loss of one Br atom from adsorbed SiBr3CH3 to the Mo(110) surface, leaving SiBr2CH3* and Br*
functional: optB88-vdW//rev-vdW-DF2
remark: the same calculation in rev-vdW-DF2 missed its lab check; further bonds break past the saddle
activation barrier from the adsorbed reactant: 0.02 eV
energy of the transition state relative to the gas-phase reactant: -1.04 eV

splitting of CHNH2* into NH2* and CH* on the CoSi2(111) surface with silicon as the outermost layer
functional: RPBE//rev-vdW-DF2
activation barrier from the adsorbed reactant: 0.83 eV

loss of one H atom from adsorbed CH2CHCHCH2 to the Rh(111) surface, leaving CH2CHCHCH* and H*
functional: RPBE//rev-vdW-DF2
activation barrier from the adsorbed reactant: 0.65 eV
energy of the transition state relative to the gas-phase reactant: -0.34 eV

*CHNH2 → *CNH2 + *H on the Hf/N-terminated HfN(100) facet
functional: RPBE//rev-vdW-DF2
remark: the program warned about an electronic state
activation barrier from the adsorbed reactant: 1.37 eV